First-principles data

Task: estimate the WC result for Ta3Fe in Fm-3m.
Answer: near-Fermi-level density of states (DOS, window half-width ≈ 0.4 eV) 0.803 states/eV per atom

Q: What does r²SCAN give for Ba2ZrSnO6 in P4/mmm?
A: The a-axis length is 5.884 Å and the c-axis length is 4.189 Å.

Task: estimate the r²SCAN result for TiTaRe2 in Fm-3m.
Answer: a-axis length 6.302 Å

Task: estimate the SevenNet-l3i5 (machine-learned potential) result for SnSi2Ge3(100) in Pmn21 (6.2 Å film, hydrogen-capped).
Answer: excess energy per unit surface area vs. the bulk and free H2 molecules 0.417 J m⁻²